DFT results

Calculations on Mn on Ti's site in rutile TiO2 (P42/mnm) (charge 0, spin 3/2, about D2h symmetry, nucleus: Ti with 6 O at 1.92 to 2.00 Å, 3.56 Å from the atom with the most spin, mean of 4 alike) with r2SCAN on HSE06 geometries (remark: not checked against measurements) yield an e²qQ/h of ⁴⁷Ti of -20.2 MHz.